According to CCSD(T)//ωB97X-D3(BJ), the gas-phase dissociative ionization e⁻ + SiF(OMe)2 → SiF(OMe)⁺ + OCH3 + 2 e⁻ (remark: not checked against measurements) has a thermochemical threshold energy at 0 K of 12.37 eV.